Calculated properties

- rutile GeO2 in P42/mnm, (100) surface, 6.6 Å film: PBE+D3 electron affinity 6.14 eV